a-Al$_{2}$O$_{3}$/a-SiO$_{2}$ interface with a nearby oxygen vacancy, a-Al$_{2}$O$_{3}$ side of interface 1, d = 5.2 Å | HISS (remark: one site in one model; a metastable level in HSE06; the glass itself may hold the carrier; includes a wider rearrangement of the stack; the carrier is trapped on other atoms nearby; a lower structure may be missing; the same calculation in HSE06 missed its lab check) | thermodynamic transition level ε(+2/+1) relative to the valence band maximum of amorphous Al$_{2}$O$_{3}$ 5.58 eV